{"formula": "PtAl3", "sg": "P-6m2", "xc": "r²SCAN", "remark": "doubtful", "mean density of states in a window of roughly ±0.2 eV centred on E_F [states/eV per atom]": 0.331}
{"formula": "AlB2-type ZrB2", "sg": "P6/mmm", "case": "-2.4% biaxial strain in the (11-20) plane, other dimensions held", "xc": "GGA-PBEsol", "mean density of states in a window of roughly ±0.2 eV centred on E_F [states/eV per atom]": 0.098, "unscreened plasma energy averaged over polarisation directions [eV]": 4.551, "direction-averaged ρλ [10⁻¹⁶ Ω m²]": 22.56, "strain energy [meV per atom]": 24.88, "⟨σ_∥⟩ (tension positive) [GPa]": -17.48}
{"formula": "W2Al3", "sg": "I4/mmm", "xc": "GGA-PBEsol", "mean density of states in a window of roughly ±0.2 eV centred on E_F [states/eV per atom]": 0.493, "Voigt–Reuss–Hill shear modulus [GPa]": 63.93, "aggregate Young's modulus Y (VRH) [GPa]": 169.5, "C11 [GPa]": 188.1, "C12 [GPa]": 164.4, "C13 [GPa]": 117.5}
{"formula": "Ca3GeN", "sg": "#221", "xc": "r²SCAN", "mean density of states in a window of roughly ±0.2 eV centred on E_F [states/eV per atom]": 0.712, "Voigt–Reuss–Hill shear modulus [GPa]": 40.47, "aggregate Young's modulus Y (VRH) [GPa]": 99.40, "C11 [GPa]": 105.7, "C12 [GPa]": 38.52, "C44 [GPa]": 45.83}
{"formula": "β-Sn", "sg": "I41/amd", "case": "+3% biaxial strain in the (001) plane", "xc": "GGA-PBEsol", "mean density of states in a window of roughly ±0.2 eV centred on E_F [states/eV per atom]": 0.497, "average Fermi velocity [10⁵ m/s]": 12.68, "unscreened plasma energy averaged over polarisation directions [eV]": 9.166, "in-plane Drude plasma frequency [eV]": 9.472, "intraband plasma frequency ω_p (E ∥ c) [eV]": 8.521, "direction-averaged ρλ [10⁻¹⁶ Ω m²]": 8.031}
{"formula": "rocksalt CSi", "xc": "GGA-PBEsol", "mean density of states in a window of roughly ±0.2 eV centred on E_F [states/eV per atom]": 0.136, "relative energy vs. the sphalerite-type polymorph [meV per atom]": 654.6}
{"formula": "B2 RuTi", "sg": "#221", "case": "+0.5% biaxial strain in the (001) plane", "xc": "PBE+rVV10L", "mean density of states in a window of roughly ±0.2 eV centred on E_F [states/eV per atom]": 0.271, "average Fermi velocity [10⁵ m/s]": 6.355, "unscreened plasma energy averaged over polarisation directions [eV]": 4.740, "in-plane Drude plasma frequency [eV]": 4.748, "intraband plasma frequency ω_p (E ∥ c) [eV]": 4.723, "direction-averaged ρλ [10⁻¹⁶ Ω m²]": 15.42}
{"formula": "Ag3In", "sg": "#164", "xc": "LDA", "mean density of states in a window of roughly ±0.2 eV centred on E_F [states/eV per atom]": 0.288, "average Fermi velocity [10⁵ m/s]": 10.84}